First-principles data

According to PBEsol on HSE06 geometries, the Li_i–Al_Si pair in alpha-quartz SiO2 (P3_221, no. 154) (charge +1, spin 1/2, about C1 symmetry) (remark: HSE06, which gave the structure, may spread the hole too far) has a net spin on all the Al atoms of -0.01 electrons, a net spin on all the Li atoms of 0.00 electrons, a net spin on all the O atoms of 1.02 electrons and a net spin on all the Si atoms of -0.01 electrons.

According to PBEsol on HSE06 geometries, interstitial Pt in alpha-Al2O3 (R-3c) (charge +1, spin 1/2, about C1 symmetry) has a net spin on all the Al atoms of 0.00 electrons, a net spin on all the O atoms of 0.40 electrons and a net spin on all the Pt atoms of 0.60 electrons.